Formula & Space group & Case & Theory & Remark & Surface energy γ [J/m²] \\
\hline
norsethite barium magnesium carbonate & R$\bar{3}$c, rhombohedral & (01$\bar{1}$8)-oriented surface & r2SCAN+rVV10 & - & 0.57 \\
IrIn6 & P4/mmm & (101) surface & r²SCAN & - & 0.51 \\
Ag$_{8}$BiGa$_{7}$Se$_{8}$S$_{8}$ & P1, triclinic & (010)-oriented surface & r²SCAN & - & 0.30 \\
Ti3Tc & Immm & (011) surface & r²SCAN & - & 2.25 \\
Bi$_{17}$W$_{3}$O$_{34}$ & P1, triclinic & (1$\bar{2}$1)-oriented surface & r²SCAN & perhaps lowered by a distortion & 0.42 \\
Pd$_{4}$PbSb$_{3}$ & P$\bar{6}$m2, hexagonal & (10$\bar{1}$3)-oriented surface & r²SCAN & - & 0.77 \\
Ni$_{5}$S$_{8}$ & F$\bar{4}$3m, cubic & (100)-oriented surface, spin-unpolarized & r2SCAN+rVV10 & - & 0.63 \\
Cs$_{2}$CO$_{3}$ (cesium carbonate) & P2$_{1}$/c, monoclinic & (001)-oriented surface & r2SCAN+rVV10 & - & 0.33 \\
Ti$_{2}$GaO & P6$_{3}$/mmc, hexagonal & (10$\bar{1}$2)-oriented surface & r²SCAN & - & 1.58 \\
HfMnFe4 & F-43m & (110) surface & r²SCAN & - & 2.31 \\
K$_{3}$CuS$_{2}$ & R$\bar{3}$c, rhombohedral & (11$\bar{2}$0)-oriented surface & r²SCAN & - & 0.26 \\
Ca3AsN & Pm-3m & (310) surface & r²SCAN & - & 1.05 \\
Nd2ScSi2 & P4/mbm & (201) surface & r²SCAN & - & 1.25 \\
MgV4Ru5 & P4/mmm & (001) surface & r²SCAN & - & 1.80 \\
C14 HoOs$_{2}$ & - & (11$\bar{2}$2)-oriented surface & r²SCAN & - & 2.42 \\
Ti3VO & Pm-3m & (310) surface & r²SCAN & - & 2.01 \\
Hf14ZrReO32 & P1 & (010) surface & r²SCAN & - & 1.53 \\
Y2Sc3Rh2 & C2/m & (101) surface & r²SCAN & - & 1.16 \\
EuBr3 & Cmcm & (011) surface & r2SCAN+rVV10 & perhaps lowered by a distortion & 0.24 \\
Sc$_{2}$Ir$_{5}$GeB$_{2}$ & P4/mbm, tetragonal & (201)-oriented surface & r²SCAN & - & 2.08 \\
DyPdAuSi$_{2}$ & I$\bar{4}$m2, tetragonal & (112)-oriented surface & r²SCAN & - & 1.29 \\
TlBrCl & Fmm2, orthorhombic & (001)-oriented surface & r2SCAN+rVV10 & - & 0.17 \\
Ta5Mo4Fe & P4/mmm & (110) surface & r²SCAN & - & 2.83 \\
Ta$_{2}$V$_{3}$Si$_{3}$ & I4cm, tetragonal & (103)-oriented surface & r²SCAN & - & 2.83 \\